Formula & Case & Functional & Remark & Defect-induced initial-state Se 3d core-level shift for one atom 3.7 Å from the defect center [eV] & Defect-induced initial-state O 1s core-level shift for one atom 4.1 Å from the defect center [eV] & Defect-induced initial-state O 1s core-level shift for one atom 4.2 Å from the defect center [eV] & Defect-induced initial-state W 4f core-level shift for one atom 4.5 Å from the defect center [eV] & Defect-induced initial-state Hf 4f core-level shift for one atom 4.7 Å from the defect center [eV] & Defect-induced initial-state O 1s core-level shift for one atom 5.1 Å from the defect center [eV] \\
\hline
amorphous HfO2/monolayer WSe2 stack & Se vacancy with added 2 F (charge -1; spin moment 1 μB; 1.3 Å into the monolayer WSe2 from the interface; nearest its centre are F at 1.0 Å, F at 1.4 Å and W at 2.8 Å) in a stack & PBEsol on HSE06+D3(BJ) geometries & atoms' shifts narrowly missed their lab check; one small model of the interface & -0.16 & -0.29 & -0.33 & -0.07 & -0.14 & -0.70 \\